Computed values

formula & space group & theory & remark & enthalpy of mixing ΔH_mix from the C2/m end members Mg6SSe5 and Mg6STe5 [meV per atom] \\
\hline
Mg6STe4Se & C2 & PET-OMat-S (machine-learned potential) & doubtful: the cell and its end members may not have kept one structure & 11.18 \\